DFT results

| Crystal | System | Functional | Remark | log10(net TOF / s⁻¹) at 150 °C, without competing reactions | log10(net TOF / s⁻¹) at 250 °C, without competing reactions | log10(net TOF / s⁻¹) at 350 °C, without competing reactions |
|---|---|---|---|---|---|---|
| amorphous HfO2 with 6.7 OH per nm² | reaction [C4H9O3P]H* + Ru(EtCp)2 → [C4H9O3P]Ru(EtCp)* + EtCpH (Ru(EtCp)2 = bis(ethylcyclopentadienyl)ruthenium) at a full inhibitor layer of butylphosphonic acid (bound by BuPO3H2 + OH* → PC4H10O3* + H2O; 3.3 per nm²), less one molecule per cell,, 1.19 nm² cell, gas at 10 Pa | transition-state theory on rev-vdW-DF2//r2SCAN+rVV10 | not checked against measurements; from a constrained structure, not a true saddle; one patch of a glass that a learned potential made; with estimated vibrations | -22.5 | -18.4 | -15.8 |